Compound, Space group, Functional, Result
MgZn2WAs4, I-42m, DFT-r2SCAN, energy of formation -0.10 eV per atom
Y₂SSe₂, R-3m, DFT (LDA), lowest optical phonon at the zone centre (negative if imaginary) 60.38 cm⁻¹